## bare amorphous InGaZnO4, C atom (in C2H6Ga; bonded to 3 H and Ga; C-Ga 1.96 Å) of reacted GaMe3 (split into C2H6Ga (on O) and CH3 (on Ga)), coverage 0.86 per nm²
HSE06 ΔSCF on r2SCAN+rVV10 geometries results
remark: not checked against measurements; one small patch, and a learned potential made the glass; other products may be lower
ΔBE(C 1s) vs. C bonded to 3 H and Ga in GaMe3(g): -0.02 eV

## non-crystalline In–Ga–Zn oxide with [In]:[Ga]:[Zn] = 4:1:1, Zn atom (neighbours O at 1.90, 1.97 and 2.01 Å; H at 1.65 Å; nearest metal Ga at 2.89 Å; 1.65 Å from the defect) at interstitial H (charge -1; as H on metal; nearest metals Zn at 1.7 Å, Ga at 1.7 Å, Zn at 2.3 Å, Zn at 2.7 Å and Ga at 3.1 Å)
LAK on r2SCAN geometries results
remark: such values missed their lab check; a learned potential made the glass; usually not the lowest form at this charge
QCC C_Q for Zn-67: -18.2 MHz
electric field gradient asymmetry parameter: 0.74

## hydrogen-covered germanium (001) 2×1 surface, reaction H(g) + H* → H2(g) (abstraction by a radical) at a surface Ge atom, cell cross-section 2.56 nm² parallel to the surface
HSE06-D3(BJ)//r2SCAN+rVV10 results
remark: not checked against measurements
reaction energy after desorption of the gaseous product, relative to the separated reactants: -1.40 eV
reaction energy from separated reactants to adsorbed products, before desorption: -1.44 eV
desorption energy of the gas-phase product: 0.05 eV

## a Si dangling bond (backed by three Si) near the interface of HfO2 on Si(001), 0.6 Å into the Si from interface 1, the upper (001) face of Si against HfO2, total charge 0, reaction: among the atoms of Si• + HF, a step that breaks Si-Si, Hf-F and O-H and forms Si-F, Si-H and O-Hf
RPBE results
remark: one path at one site in one model; a more direct path may be much lower; an end point may not be fully relaxed; more than one step, with one saddle converged; not checked against measurements
activation energy of the forward reaction: 1.35 eV

## non-crystalline Ga-Zn oxide of metal composition Ga:Zn = 1:2, O atom (bonded to 1 Ga and 2 Zn; 2.97 Å from the defect) at an O vacancy holding two H (charge 0; as two H on metals; the missing O was bonded to 1 Ga and 3 Zn; nearest metals Zn at 1.6 Å, Ga at 1.9 Å, Zn at 1.9 Å, Zn at 3.0 Å and Zn at 3.2 Å)
HSE06 on r2SCAN geometries results
remark: such values missed their lab check; a learned potential made the glass; the sign means little, as η is near 1
¹⁷O quadrupole coupling C_Q (eQV_zz/h): 4.95 MHz

## bare (110) face of tungsten, reaction TaCl5 → TaCl4* + Cl* at a full inhibitor layer of (dimethylamino)trimethylsilane (bound by SiMe3(NMe2) → SiC5H14N* + ½ H2; 2.0 per nm²), less one molecule per cell,, cell footprint 1.48 nm²
r2SCAN+rVV10 results
transition-state Ta–Cl distance (reacting atoms): 3.10 Å
transition-state Ta–W distance (reacting atoms): 3.23 Å
transition-state Cl–W distance (reacting atoms): 2.49 Å

## CoSi2(111) (bare, Si-Co-Si termination), C atom (bonded to H and 2 C, and to Co of the surface) of intact adsorbed hexafluoroacetylacetone (enol), surface concentration Γ = 0.91 nm⁻²
r2SCAN ΔSCF on r2SCAN+rVV10 geometries results
remark: its lab check passed, but had no case like this
C 1s binding energy (referenced to the Fermi level, calibrated to one measured line): 284.28 eV

## amorphous SiO2 with 1.4 free OH per nm², etch step (*O)3Si(OH) + H2O(g) → (*O)2Si(OH)2 + *OH (H2O breaking the Si-O back bond), at the Si that starts bonded to O at 1.62, O at 1.64, O at 1.64 and O at 1.66 Å, whose 1.66 Å bond breaks, 1.45 nm² cell
RPBE//r2SCAN+rVV10 results
remark: not checked against measurements; one patch of a glass that a learned potential made; one site of one small amorphous model; the surface is metastable, as it has a lower form
E_ads of the reactant (negative if bound): -0.47 eV

## gas-phase reaction Ta(OEt)5 → Ta(OEt)4 + OEt
ωB97M(2)//PBE0-D3(BJ) results
remark: not checked against measurements
bond dissociation enthalpy, ΔH_298: 443.0 kJ mol⁻¹

## a C dangling bond (backed by three Si) near the interface of SiO2 on the polar faces of 4H-SiC, 0.8 Å into the 4H-SiC from interface 2, the C face, (000-1), of 4H-SiC against SiO2, total charge +1, reaction: among the atoms of C-H + H on an anion, a step that breaks C-H and C-H and forms H-H
HISS results
remark: one path at one site in one model; a more direct path may be much lower; a higher saddle may be missing; the same calculation in HSE06 missed its lab check
energy of the transition state relative to the neutral dangling bond alone, H2 in the gas and a hole at the valence edge of 4H-SiC: 1.02 eV

## thermal ALD recipe for NiSi2 that doses Ni(Me-amd)2 and then SiH4 onto the Si-terminated NiSi2(111) substrate, doses: 10 Pa for 2 s then 100 Pa for 10 s, with 5 s purges, Me-amd: N,N'-dimethylacetamidinate
a mean-field microkinetic model on optB88-vdW//rev-vdW-DF2 (worse than guessing on published processes) results
remark: this model missed its lab check; growth from the precursor alone may be false; the precursor already loosens a ligand as it lands; the model has no sink for the precursor's carbon, so any that stays limits growth; saturation is unsure, as dense layers rebuild the surface; no growth of NiSi2, with solid Si3N4 favoured; that may be false, as this functional puts deposition too far uphill; not yet steady
net growth per cycle (GPC) of Ni at 100 °C: 0.018 atoms/nm²
net growth per cycle (GPC) of Si at 100 °C: 0.00 atoms/nm²

## the gas-phase ion-pair formation e⁻ + SeO2(OH) → SeO(OH)⁺ + O⁻ + e⁻
CCSD(T)//ωB97X-D3(BJ) results
remark: not checked against measurements
thermochemical onset at 0 K: 10.09 eV

## Si–N scission by HF2⁻(aq) at Si(OH)2-NH in cyclo-Si(OH)2NH(SiH2NH)3 (Si3N4 cluster model), plus 3 explicit H2O, etchant conc. 1 M, proceeding associatively
PBE0-D3(BJ)/SMD//B3LYP-D4 results
remark: this method missed its lab check
Gibbs free energy change from the separated reactants to the product complex at 25 °C: -24.8 kJ mol⁻¹

## reaction Sc(MeCp)* → Sc* + (MeCp)* on Al/Sc-terminated Al3Sc(111)
optB88-vdW//rev-vdW-DF2 results
remark: the same calculation in rev-vdW-DF2 missed its lab check; a much lower path may exist; DFT didn't follow the whole path
activation energy (Ea) relative to the adsorbed reactant state: 2.04 eV

## NMe3 adsorbed on Si(100)-(2×1), with one OH and one H on each dimer, and every OH on the same side of the row, adsorbed without dissociation, 0.85/nm²
ωB97M-V//r2SCAN+rVV10 results
remark: not checked against measurements
adsorption energy (negative if bound): -0.69 eV

## zinc-blende GaP [F-43m], vacancy of Ga next to a vacancy of P, charge -3, spin 1/2, about Cs symmetry, nucleus: Ga with 3 P at 2.42 to 2.53 Å and 1 Ga at 2.82 Å, 3.46 Å from the atom with the most spin, mean of 2 alike
PBEsol on HSE06 geometries results
net unpaired spin inside the atomic Voronoi polyhedron: 0.053 electrons